{"formula": "rhombohedral Al2B3P4As", "sg": "No. 160", "xc": "vdW-DF-C09", "remark": "doubtful: it includes the strain energy of another functional's geometry", "E_form [eV atom⁻¹]": -0.21}
{"formula": "Sc2Se2Te", "sg": "Immm", "xc": "PET-OMAD-S+D3(BJ) (machine-learned potential)", "E_form [eV atom⁻¹]": -1.52}
{"formula": "TaTiZn4", "sg": "Pmmm", "xc": "HSE06 hybrid DFT", "E_form [eV atom⁻¹]": -0.07}
{"formula": "monoclinic Cu4ZnAl", "sg": "No. 12", "xc": "DFT (PBEsol)", "E_form [eV atom⁻¹]": -0.14}